{"formula": "pristine (010) facet of Pnma NiSi (smallest lattice constant b)", "case": "Cl atom (bonded to Ta; Cl-Ta 2.35 Å) of intact adsorbed TaCl5, coverage 0.89 per nm²", "xc": "r²SCAN on r²SCAN+rVV10 geometries", "remark": "the thin slab distorts; the surface is metastable, as it has a lower form; at best metastable, as a reacted form is lower", "net Bader charge of the chlorine atom in the ground state [e]": -0.52}
{"formula": "hydroxylated α-Al2O3(0001), with 15.3 bridging OH per nm²", "case": "Cl atom (bonded to Ge; accepting 2 H bonds from O; one of 2 alike) of intact adsorbed GeCl2, coverage 0.73 per nm²", "xc": "r²SCAN on r²SCAN+rVV10 geometries", "net Bader charge of the chlorine atom in the ground state [e]": -0.63, "Cl Bader charge (core-hole state, incl. hole charge) [e]": 0.06, "ΔN_Bader of the adsorbate (core-hole state minus ground state, overestimates charge transfer)": 0.16, "range of initial-state Cl 2p3/2 core-level shifts among like atoms (max − min) [eV]": 0.12}
{"formula": "Mo(110) (clean surface)", "case": "Cl atom (in Cl3W; bonded to W, and to 2 Mo of the surface; Cl-W 2.44 Å, Cl-surface Mo 2.60 to 2.65 Å) of the adsorbed product of the step WCl4* → WCl3* + Cl* (earlier: WCl5 dissociates at its bond to Cl), coverage 0.89 per nm²", "xc": "r²SCAN on r²SCAN+rVV10 geometries", "remark": "the product may have lower forms", "net Bader charge of the chlorine atom in the ground state [e]": -0.65, "Cl Bader charge (core-hole state, incl. hole charge) [e]": -0.12, "ΔN_Bader of the adsorbate (core-hole state minus ground state, overestimates charge transfer)": 0.68}
{"formula": "O-precovered Ru(0001) (0.25 ML, hcp sites, 2×2)", "case": "Cl atom (bonded to 3 Ru of the surface) of reacted MoCl5 (split into Cl4Mo (on Ru) and Cl (on Ru)), coverage 0.99 per nm²", "xc": "r²SCAN on r²SCAN+rVV10 geometries", "remark": "other products may be lower", "net Bader charge of the chlorine atom in the ground state [e]": -0.41, "Cl Bader charge (core-hole state, incl. hole charge) [e]": 0.01, "ΔN_Bader of the adsorbate (core-hole state minus ground state, overestimates charge transfer)": 0.65}
{"formula": "α-cristobalite SiO₂(101) with 4.9 Q³ silanols/nm²", "case": "Cl atom (in Cl2HfO; bonded to Hf; accepting an H bond from O; one of 2 alike) of the adsorbed product of the step O-HfCl3* + O → O-HfOCl2* + Cl (earlier: HfCl4 binds at O-H and loses Cl as HCl), coverage 0.61 per nm²", "xc": "r²SCAN on r²SCAN+rVV10 geometries", "remark": "the product may have lower forms", "net Bader charge of the chlorine atom in the ground state [e]": -0.65, "Cl Bader charge (core-hole state, incl. hole charge) [e]": 0.09, "ΔN_Bader of the adsorbate (core-hole state minus ground state, overestimates charge transfer)": 0.17, "range of initial-state Cl 2p3/2 core-level shifts among like atoms (max − min) [eV]": 0.15}
{"formula": "Ir(111) (clean surface)", "case": "Cl atom (in ClSi; bonded to Si) of reacted SiH3Cl (split into ClSi (on Ir) and 3 × H (on Ir)), coverage 0.98 per nm²", "xc": "r²SCAN on r²SCAN+rVV10 geometries", "remark": "other products may be lower", "net Bader charge of the chlorine atom in the ground state [e]": -0.73, "Cl Bader charge (core-hole state, incl. hole charge) [e]": -0.06, "ΔN_Bader of the adsorbate (core-hole state minus ground state, overestimates charge transfer)": 0.81}
{"formula": "bare Cu(111)", "case": "Cl atom (bonded to Hf) of intact adsorbed HfCp2Cl2, coverage 1.14 per nm²", "xc": "r²SCAN on r²SCAN+rVV10 geometries", "remark": "the hole is probably overscreened in this small cell; a charge-transfer final state, so the main line may lie higher", "Cl Bader charge (core-hole state, incl. hole charge) [e]": -0.01, "ΔN_Bader of the adsorbate (core-hole state minus ground state, overestimates charge transfer)": 0.76}
{"formula": "dimerized Si(100) (2×1) with a monolayer of Cl, one on each dimer atom", "case": "surface Cl atom (bonded to Al of the adsorbate; 2.5 Å above the adsorbate-free surface's top heavy atom) beside reacted AlMe2(OiPr) (split into C4H10AlClO (with Cl from the slab, with no bond to the surface) and CH3 (on Si)), coverage 0.85 per nm²", "xc": "r²SCAN on r²SCAN+rVV10 geometries", "remark": "other products may be lower", "net Bader charge of the chlorine atom in the ground state [e]": -0.82, "Cl Bader charge (core-hole state, incl. hole charge) [e]": 0.01}
{"formula": "amorphous Si3N4 with 4.3 NH2 and 4.3 NH per nm²", "case": "Cl atom (bonded to Si; Cl-Si 2.20 Å; one of 2 alike) of intact adsorbed Si2Cl6, coverage 0.86 per nm²", "xc": "r²SCAN on r²SCAN+rVV10 geometries", "remark": "one small patch, and a learned potential made the glass; the surface is metastable, as it has a lower form", "net Bader charge of the chlorine atom in the ground state [e]": -0.76, "Cl Bader charge (core-hole state, incl. hole charge) [e]": -0.01, "ΔN_Bader of the adsorbate (core-hole state minus ground state, overestimates charge transfer)": 0.11, "range of initial-state Cl 2p3/2 core-level shifts among like atoms (max − min) [eV]": 0.06}
{"formula": "4H-SiC", "case": "F at an interstitial site neighboring Cl incorporated on the C sublattice, 4H polytype, charge 0, on the C site with 4 Si at 1.88 to 1.90 Å, atom: Cl with 3 Si at 2.06 to 2.47 Å and 1 F at 2.19 Å, part of the defect", "xc": "r2SCAN meta-GGA", "net Bader charge on Cl in the ground state [e]": -0.87}
{"formula": "bare CoSi2(111), ending in a Si-Co-Si trilayer", "case": "Cl atom (bonded to Si of the surface) of reacted MoCl5 (split into Cl3Mo (on Co and Si), Cl (on Co and Si) and Cl (on Si)), coverage 0.91 per nm²", "xc": "r²SCAN on r²SCAN+rVV10 geometries", "remark": "other products may be lower", "net Bader charge of the chlorine atom in the ground state [e]": -0.73, "Cl Bader charge (core-hole state, incl. hole charge) [e]": -0.06, "ΔN_Bader of the adsorbate (core-hole state minus ground state, overestimates charge transfer)": 0.46}
{"formula": "amorphous InGaZnO4 with 6.9 OH per nm²", "case": "Cl atom (in ClMoO2; bonded to Mo) of reacted MoO2Cl2 (split into ClMoO2 (on O) and Cl (on Ga)), coverage 0.86 per nm²", "xc": "r²SCAN on r²SCAN+rVV10 geometries", "remark": "one small patch, and a learned potential made the glass; the surface is metastable, as it has a lower form; other products may be lower", "net Bader charge of the chlorine atom in the ground state [e]": -0.50, "Cl Bader charge (core-hole state, incl. hole charge) [e]": 0.14, "ΔN_Bader of the adsorbate (core-hole state minus ground state, overestimates charge transfer)": 0.25}